At the HSE06 hybrid DFT level, Ca3Ga2Si3O12 garnet shows a theoretical direct band gap of 6.44 eV. At the r²SCAN+rVV10 level, In32SbP31 (P-43m) (no spin) shows a ΔEf of -0.3 eV per atom. According to r²SCAN+rVV10, rhombohedral HgGa4As4S (#160) has a ΔEf of -0.4 eV per atom. According to r²SCAN+rVV10, triclinic TlAl7Si16O40(O2)4 (#1) has a ΔEf of -2.8 eV per atom.